First-principles data

[DFT (r2SCAN)] Zr6B2CS3 (space group P-1), neutral S vacancy (site 1 of 2), 36-atom cell: electronic DOS in a window of about ±0.4 eV centered on the Fermi energy = 0.312 states/eV per atom
[optB88-vdW] Al4NP3 (space group R3m): calculated min. direct gap = 0.505 eV
[DFT (r2SCAN)] Cd2Th (space group P6/mmm, hexagonal), (11-20) surface plane, 7.5 Å thick film (remark: doubtful): electronic DOS in a window of about ±0.2 eV centered on the Fermi energy = 1.042 states/eV per atom
[DFT (r2SCAN)] ZnAg2Sr (space group R3m, rhombohedral), (11-20) surface plane, 4.5 Å thick film: electronic DOS in a window of about ±0.2 eV centered on the Fermi energy = 0.318 states/eV per atom